HSE06 predicts that Zn incorporated on the Nb sublattice in D022 Al₃Nb (1 in 9) has a mean density of states in a window of roughly ±0.4 eV centred on EF of 0.153 states/eV per atom. GGA-PBEsol gives Al₃Gd₂LaF₁₈ (#71) a ρ_calc of 3.636 g cm⁻³, a mean nearest-neighbour distance of 1.864 angstrom, a unit cell dimension a of 5.729 angstrom, a cell parameter along the b axis of 8.112 angstrom, a c lattice constant of 17.22 angstrom and a mean bond length at the La site for 6-fold coordination of 2.296 angstrom. vdW-DF-cx gives the (110) facet of TaGaSrO₅ (#15) (10.4 Å film) an E_vac − E_VBM of 5.88 eV. r2SCAN+SOC gives the (100) facet of AgMoZr₆ (#12) (7.0 Å film) a mean density of states in a window of roughly ±0.2 eV centred on EF of 1.077 states/eV per atom.